Within HSE06, on the structure from r2SCAN, of the electrons alone, at long wavelengths, Sr4V4O11 (C2, monoclinic) is found to have an index of refraction (n) of 2.114 and a refractive index anisotropy (Δn) of 0.034.